Calculated properties

r2SCAN-L run on CrWPt6 (P-6m2, no. 187) finished: computed band gap = 0.00 eV
HSE12 run on AgBC4N4 (silver tetracyanoborate) (P-43m, no. 215), +1.6% equibiaxial strain in (001) finished: computed band gap = 6.52 eV
hybrid DFT (HSE06) run on Cu2CdSnTe4 (Aem2, no. 39) finished: computed band gap = 0.00 eV
hybrid DFT (HSE06) run on CsRb3Cu2Sn2 (Pm, no. 6), +1% equibiaxial strain in (010) finished: computed band gap = 0.00 eV
hybrid DFT (HSE06) run on UFe4Si4 (I4/m), +1.2% biaxial strain in the (001) plane (remark: not the ground state) finished: computed band gap = 0.00 eV
hybrid DFT (HSE06) run on PuPd2Si2 (I4/mmm, no. 139), +1.6% equibiaxial strain in (110) finished: computed band gap = 0.00 eV
GW (G0W0@r2SCAN) run on Ge4Se3Te, 2D slab finished: computed band gap = 1.36 eV
DFT (PBEsol) run on InB2Sb3 (Imm2, no. 44) finished: computed band gap = 0.00 eV
hybrid DFT (HSE06) run on NaLaNiCuAs2 (P-6m2, no. 187), +1.6% equibiaxial strain in (0001) finished: computed band gap = 0.00 eV
MS-B86bl run on SnTaMoS6 (P3m1, no. 156), under an applied pressure of 4.5 GPa finished: computed band gap = 0.00 eV
hybrid DFT (HSE06) run on Hf6ScGaN (P3m1, no. 156) finished: computed band gap = 0.00 eV
M08-HX run on GeSc4Se7 (P-3m1, no. 164) finished: computed band gap = 3.56 eV
r2SCAN0 run on C2N2S (Pbca, no. 61) finished: computed band gap = 5.93 eV
DFT (r2SCAN) run on Zr2SnS6 (P-3m1) finished: computed band gap = 1.22 eV
TASK run on BaLuTe2Br (P4/mmm, no. 123) finished: computed band gap = 1.88 eV
evGW@r2SCAN run on MoS2 (moly disulfide) (P-6m2, no. 187) finished: computed band gap = 1.53 eV
DFT (PBEsol) run on K2ZrTiO6 (Cm), +1.6% uniaxial strain along [100] finished: computed band gap = 2.22 eV
hybrid DFT (HSE06) run on orthorhombic-I hafnium(IV) oxide (Pbca, no. 61) finished: computed band gap = 5.94 eV; vs expt.: HfO2 (amorphous): band gap 5.7 eV (electron energy loss spectroscopy)
DFT-LDA run on Cu3Ni3C2 (R32, no. 155) finished: computed band gap = 0.00 eV
DFT (PBEsol) run on Au4In3Sn3Sb2 (R3m), +0.5% biaxial strain in the (0001) plane finished: computed band gap = 0.00 eV
r2SCANh run on RaMoF6 (R-3m, no. 166), under biaxial strain of +2% in the (11-20) plane, other dimensions fixed finished: computed band gap = 1.67 eV
HISS run on Nb2Mn2FeAl (Cmcm, no. 63) finished: computed band gap = 0.00 eV
DFT (PBEsol) run on Ag2Cu4Pd3Sn3 (P3m1, no. 156), in the unit cell of Ag2Cu4Ni3Sn3 finished: computed band gap = 0.00 eV
HSE06+D3(BJ) run on C6H22Br4N2Sn (P-1, no. 2) finished: computed band gap = 5.15 eV
hybrid DFT (HSE06) run on GeSi5 (C222, no. 21), +3% equibiaxial strain in (001) finished: computed band gap = 0.65 eV
DFT (PBEsol) run on CrInTe4 (P2/m, no. 10), uniaxial strain ∥ [010]: -3% finished: computed band gap = 0.00 eV
DFT (PBEsol) run on Li3NbS2Se2 (Cmm2, no. 35), -1.6% equibiaxial strain in (100) finished: computed band gap = 2.45 eV
PBEsol+D3(BJ) run on Ga2ClBr5 (Pm, no. 6) finished: computed band gap = 3.31 eV
DFT (PBEsol) run on In3AsS3 (Cm), -0.75% biaxial strain in the (010) plane finished: computed band gap = 0.33 eV
DFT (PBEsol) run on CdZnS2 (P3m1, no. 156), under biaxial strain of +2% in the (0001) plane, other dimensions fixed finished: computed band gap = 1.25 eV
DFT (r2SCAN) run on K2InBiCl6 (R3, no. 146) finished: computed band gap = 2.68 eV
hybrid DFT (HSE06) run on In3Ga4P3Sb4 (R3m, no. 160), uniaxial strain ∥ [0001]: +0.75% finished: computed band gap = 0.00 eV